| crystal | symmetry | system | theory | remark | result |
|---|---|---|---|---|---|
| Ag3Zn3Al | P63/m, no. 176 | neutral Al antisite on the Zn site, supercell of 28 atoms | PBEsol | - | density of states within about 0.4 eV of the Fermi energy 0.245 states/eV per atom |
| (100) Fe3C-type Pt3Si surface | - | 8.3 Å thick | PET-OMat-S (machine-learned potential) | - | surface formation energy 1.51 J m-2 |
| FeCo6Al5 | C2/m, no. 12 | Ga-on-Al substitution (site 3 of 3), 1 of 15 replaced | HSE06 | doubtful: it includes the strain energy of another functional's geometry | substitutional energy 0.54 eV |
| Hf3V3Ag4 | Amm2, no. 38 | - | PBEsol | doubtful | mixing energy relative to V3Ag2 and Hf3Ag2 in the I4/mmm structure 0.454 meV atom⁻¹ |